Computed values

| formula | space group | system | theory | calculated E_gap [eV] |
|---|---|---|---|---|
| ordered Fr2MgSe0.5S1.5 | Cm, No. 8 | - | MS-PBEl | 2.66 |
| (10-10) CaCuIn surface | P-62m, No. 189 | 19.1 Å film | r2SCAN meta-GGA | 0.00 |